Compound & Space group & Functional & States at the Fermi level [per eV per atom] \\
\hline
TiCoPdAl & F-43m & r2SCAN & 0.39 \\